formula & system & theory & remark & result \\
\hline
isolated neutral He–In atom pair & lowest electronic state obtained, classical binary collision, repulsive part of the potential only, energy in the centre-of-mass frame & scalar-relativistic CCSD(T) & not checked against measurements & MTCS at 100 eV 1.74 Å²; MTCS at 300 eV 0.853 Å²; MTCS at 1000 eV 0.352 Å²; MTCS at 3000 eV 0.130 Å² \\
an isolated pair of neutral Al and Sc atoms & lowest electronic state found, classical scattering by the repulsive part of the potential, by centre-of-mass energy & scalar-relativistic PBE0 & not checked against measurements & MTCS at 100 eV 3.25 Å²; MTCS at 300 eV 1.75 Å²; MTCS at 1000 eV 0.759 Å²; MTCS at 3000 eV 0.333 Å² \\
isolated neutral Cd–Pt atom pair & lowest electronic state obtained, classical binary collision, repulsive part of the potential only, energy in the centre-of-mass frame & scalar-relativistic PBE0 & not checked against measurements & MTCS at 100 eV 5.57 Å²; MTCS at 300 eV 3.65 Å²; MTCS at 1000 eV 2.11 Å²; MTCS at 3000 eV 1.19 Å² \\
isolated neutral Be–Y atom pair & lowest electronic state obtained, classical binary collision, repulsive part of the potential only, energy in the centre-of-mass frame & scalar-relativistic Hartree-Fock & not checked against measurements & MTCS at 100 eV 2.40 Å²; MTCS at 300 eV 1.23 Å²; MTCS at 1000 eV 0.525 Å²; MTCS at 3000 eV 0.204 Å² \\
isolated neutral Ar–Re atom pair & lowest electronic state obtained, classical binary collision, repulsive part of the potential only, energy in the centre-of-mass frame & scalar-relativistic ωB97M-V & not checked against measurements & MTCS at 100 eV 4.27 Å²; MTCS at 300 eV 2.63 Å²; MTCS at 1000 eV 1.42 Å²; MTCS at 3000 eV 0.733 Å² \\
isolated neutral N–Sr atom pair & lowest electronic state obtained, classical binary collision, repulsive part of the potential only, energy in the centre-of-mass frame & scalar-relativistic ωB97M-V & not checked against measurements & MTCS at 100 eV 2.58 Å²; MTCS at 300 eV 1.53 Å²; MTCS at 1000 eV 0.715 Å²; MTCS at 3000 eV 0.313 Å² \\
an isolated pair of neutral Sn and Tl atoms & lowest electronic state found, classical scattering by the repulsive part of the potential, by centre-of-mass energy & scalar-relativistic Hartree-Fock & not checked against measurements & MTCS at 100 eV 5.95 Å²; MTCS at 300 eV 3.94 Å²; MTCS at 1000 eV 2.28 Å²; MTCS at 3000 eV 1.27 Å² \\
isolated neutral Si–Ca atom pair & lowest electronic state obtained, classical binary collision, repulsive part of the potential only, energy in the centre-of-mass frame & scalar-relativistic MP2 & not checked against measurements & MTCS at 100 eV 3.35 Å²; MTCS at 300 eV 1.85 Å²; MTCS at 1000 eV 0.791 Å²; MTCS at 3000 eV 0.343 Å² \\
isolated neutral Ru–Tl atom pair & lowest electronic state obtained, classical binary collision, repulsive part of the potential only, energy in the centre-of-mass frame & scalar-relativistic LDA & not checked against measurements & MTCS at 100 eV 5.51 Å²; MTCS at 300 eV 3.60 Å²; MTCS at 1000 eV 2.09 Å²; MTCS at 3000 eV 1.18 Å² \\
isolated neutral Se–Kr atom pair & lowest electronic state obtained, classical binary collision, repulsive part of the potential only, energy in the centre-of-mass frame & scalar-relativistic MP2 & not checked against measurements & MTCS at 100 eV 4.52 Å²; MTCS at 300 eV 2.73 Å²; MTCS at 1000 eV 1.45 Å² \\
an isolated pair of neutral Cr and Ag atoms & lowest electronic state found, classical scattering by the repulsive part of the potential, by centre-of-mass energy & scalar-relativistic CCSD(T) & not checked against measurements; less sure, as one determinant describes the pair poorly & MTCS at 100 eV 4.09 Å²; MTCS at 300 eV 2.51 Å²; MTCS at 1000 eV 1.39 Å²; MTCS at 3000 eV 0.733 Å² \\
isolated neutral Se–Ir atom pair & lowest electronic state obtained, classical binary collision, repulsive part of the potential only, energy in the centre-of-mass frame & scalar-relativistic MP2 & not checked against measurements & MTCS at 100 eV 4.71 Å²; MTCS at 300 eV 3.14 Å²; MTCS at 1000 eV 1.78 Å²; MTCS at 3000 eV 0.990 Å² \\